{"compound": "GeMoO5", "space_group": "Pmn21", "method": "PBEsol", "N(E) within ~0.4 eV of E_F [states/eV per atom]": 0.148}
{"compound": "TaWMo2S8", "space_group": "Imm2", "system": "+2.4% biaxial strain in the (010) plane", "method": "r2SCAN+D3(BJ)", "N(E) within ~0.4 eV of E_F [states/eV per atom]": 0.192, "strain energy E_s [meV per atom]": 18.22, "mean in-plane stress (negative in compression) [GPa]": 6.403}
{"compound": "ordered Ta0.5Nb0.5N", "space_group": "#174", "system": "+1.5% equibiaxial strain in (0001)", "method": "PW91", "remark": "doubtful", "N(E) within ~0.4 eV of E_F [states/eV per atom]": 0.132}
{"compound": "TiZrHf2S2Se6", "space_group": "#8", "system": "+1.5% (100) biaxial strain, out-of-plane dimension fixed", "method": "rev-vdW-DF2", "N(E) within ~0.4 eV of E_F [states/eV per atom]": 0.179, "strain energy E_s [meV per atom]": 3.988, "mean in-plane stress (negative in compression) [GPa]": 1.931}
{"compound": "Mo3VN2", "space_group": "#12", "method": "PBE", "N(E) within ~0.4 eV of E_F [states/eV per atom]": 0.589}
{"compound": "In9NiCoK", "space_group": "#187", "system": "-2.4% equibiaxial strain in (10-10)", "method": "PBEsol", "remark": "doubtful: the k-mesh, or the interpolation on it, may be too coarse", "N(E) within ~0.4 eV of E_F [states/eV per atom]": 0.325}
{"compound": "TiPt3SSe7", "space_group": "Pm", "system": "at 3 GPa", "method": "r2SCAN", "remark": "doubtful", "N(E) within ~0.4 eV of E_F [states/eV per atom]": 0.206}
{"compound": "Cr2NaO4", "space_group": "#141", "system": "in the NaMo2O4 lattice", "method": "PBE", "remark": "doubtful: the average over energy may be far from the value at the Fermi level itself, and can even change the other way", "N(E) within ~0.4 eV of E_F [states/eV per atom]": 0.544}